Simulation summary

r2SCAN+U run on rhombohedral Na2YPuO6 (#146) finished: number of electrons in occupied 2p states per O atom = 4.7, VBM-referenced center of mass of the occupied O 2p partial DOS = -1.70 eV
r2SCAN+rVV10 run on triclinic C17H12ClN3O5 (#2) finished: number of electrons in occupied 2p states per C atom = 2.6, VBM-referenced center of mass of the occupied C 2p partial DOS = -5.11 eV, number of electrons in occupied 1s states per H atom = 0.6, VBM-referenced center of mass of the occupied H 1s partial DOS = -5.86 eV, number of electrons in occupied 2p states per O atom = 4.4, VBM-referenced center of mass of the occupied O 2p partial DOS = -4.16 eV
DFT (r2SCAN) run on CaTiIr2 (P4/mmm) finished: number of electrons in occupied 3d states per Ti atom = 2.8, DOS-weighted average of E − EF over occupied Ti 3d states = -3.09 eV, number of electrons in occupied 5d states per Ir atom = 8.2, DOS-weighted average of E − EF over occupied Ir 5d states = -2.75 eV
r2SCAN+rVV10 run on hexagonal W2Se3S (#187) finished: number of electrons in occupied 5d states per W atom = 5.0, VBM-referenced center of mass of the occupied W 5d partial DOS = -3.38 eV, number of electrons in occupied 4p states per Se atom = 4.2, VBM-referenced center of mass of the occupied Se 4p partial DOS = -3.70 eV, number of electrons in occupied 3p states per S atom = 4.3, VBM-referenced center of mass of the occupied S 3p partial DOS = -4.43 eV
r2SCAN+rVV10 run on K4EuGe2Se6 (C2) finished: number of electrons in occupied 3p states per K atom = 6.0, VBM-referenced center of mass of the occupied K 3p partial DOS = -15.05 eV, number of electrons in occupied 5d states per Eu atom = 1.3, number of electrons in occupied 4f states per Eu atom = 6.9, VBM-referenced center of mass of the occupied Eu 4f partial DOS = -0.05 eV, number of electrons in occupied 4s states per Ge atom = 1.3
DFT (r2SCAN) run on tetragonal ScPtAu2 (#99) finished: number of electrons in occupied 3d states per Sc atom = 1.8, DOS-weighted average of E − EF over occupied Sc 3d states = -2.99 eV, number of electrons in occupied 5d states per Pt atom = 9.1, DOS-weighted average of E − EF over occupied Pt 5d states = -3.11 eV, number of electrons in occupied 5d states per Au atom = 9.7, DOS-weighted average of E − EF over occupied Au 5d states = -4.83 eV
r2SCAN+U run on orthorhombic CuNiCrO4 (#74) finished: number of electrons in occupied 2p states per O atom = 5.0, DOS-weighted average of E − EF over occupied O 2p states = -3.86 eV
r2SCAN+rVV10 run on rhombohedral Rb3La3US8 (#166) finished: number of electrons in occupied 4p states per Rb atom = 6.0, VBM-referenced center of mass of the occupied Rb 4p partial DOS = -11.34 eV, number of electrons in occupied 5d states per La atom = 1.7, number of electrons in occupied 4f states per La atom = 0.2, VBM-referenced center of mass of the occupied La 4f partial DOS = -2.18 eV, number of electrons in occupied 6d states per U atom = 2.3
DFT (r2SCAN) run on SrCu6Ga6 (Immm) finished: number of electrons in occupied 3d states per Cu atom = 9.7, DOS-weighted average of E − EF over occupied Cu 3d states = -3.43 eV, number of electrons in occupied 4s states per Ga atom = 1.2, DOS-weighted average of E − EF over occupied Ga 4s states = -6.35 eV, number of electrons in occupied 4p states per Ga atom = 2.4, DOS-weighted average of E − EF over occupied Ga 4p states = -3.67 eV
DFT (r2SCAN) run on tetragonal Li6Eu2P5 (#139) finished: number of electrons in occupied 5d states per Eu atom = 1.7, number of electrons in occupied 4f states per Eu atom = 6.8, DOS-weighted average of E − EF over occupied Eu 4f states = -0.52 eV, number of electrons in occupied 3p states per P atom = 4.1, DOS-weighted average of E − EF over occupied P 3p states = -2.58 eV
DFT (r2SCAN) run on tetragonal LaPd2Sn2 (#139) finished: number of electrons in occupied 5s states per Sn atom = 1.3, DOS-weighted average of E − EF over occupied Sn 5s states = -7.76 eV, number of electrons in occupied 5p states per Sn atom = 2.8, DOS-weighted average of E − EF over occupied Sn 5p states = -2.79 eV
DFT (r2SCAN) run on rhombohedral Na8SnSi6O18 (#166) finished: number of electrons in occupied 5s states per Sn atom = 0.6, VBM-referenced center of mass of the occupied Sn 5s partial DOS = -7.03 eV, number of electrons in occupied 5p states per Sn atom = 0.9, VBM-referenced center of mass of the occupied Sn 5p partial DOS = -4.36 eV, number of electrons in occupied 3p states per Si atom = 0.9, VBM-referenced center of mass of the occupied Si 3p partial DOS = -4.10 eV
DFT (r2SCAN) run on tetragonal Ti4VSi3 (#140) finished: number of electrons in occupied 3d states per Ti atom = 3.0, DOS-weighted average of E − EF over occupied Ti 3d states = -1.61 eV, number of electrons in occupied 3d states per V atom = 4.0, DOS-weighted average of E − EF over occupied V 3d states = -1.60 eV, number of electrons in occupied 3p states per Si atom = 3.2, DOS-weighted average of E − EF over occupied Si 3p states = -3.18 eV
DFT (r2SCAN) run on rhombohedral Tl2Zr3OF12 (#166) finished: number of electrons in occupied 6s states per Tl atom = 1.9, VBM-referenced center of mass of the occupied Tl 6s partial DOS = -1.64 eV, number of electrons in occupied 6p states per Tl atom = 0.3, VBM-referenced center of mass of the occupied Tl 6p partial DOS = -3.61 eV, number of electrons in occupied 4d states per Zr atom = 1.5, VBM-referenced center of mass of the occupied Zr 4d partial DOS = -4.53 eV
DFT (r2SCAN) run on rhombohedral Er3Pt4 (#148) finished: number of electrons in occupied 5d states per Er atom = 2.0, DOS-weighted average of E − EF over occupied Er 5d states = -3.30 eV, number of electrons in occupied 5d states per Pt atom = 9.0, DOS-weighted average of E − EF over occupied Pt 5d states = -3.36 eV
r2SCAN+rVV10 run on trigonal Pt2TeS6 (#162) finished: number of electrons in occupied 5d states per Pt atom = 8.3, DOS-weighted average of E − EF over occupied Pt 5d states = -5.13 eV, number of electrons in occupied 5s states per Te atom = 2.0, DOS-weighted average of E − EF over occupied Te 5s states = -12.12 eV, number of electrons in occupied 5p states per Te atom = 3.0, number of electrons in occupied 3p states per S atom = 4.4